{"formula": "Sn2Si3", "sg": "Cm, monoclinic", "case": "ε_biax = -2% in the (001) plane", "xc": "PBE", "theoretical band gap [eV]": 0.00}
{"formula": "MgZn5O6", "sg": "P-4m2, tetragonal", "xc": "rigid-ion Morse (force field)", "volume [Å³ per atom]": 11.7}
{"formula": "TaAl", "sg": "P4/mmm, tetragonal", "xc": "PBE", "remark": "doubtful: it includes the strain energy of another functional's geometry", "formation energy [eV per atom]": -0.22, "experimental value": "TaAl (phase not stated): formation enthalpy -19.2 kcal/mol (298 K)"}
{"formula": "AlBP2", "sg": "P-4m2, tetragonal", "xc": "r2SCAN", "remark": "doubtful: it includes the strain energy of another functional's geometry", "formation energy [eV per atom]": -0.34}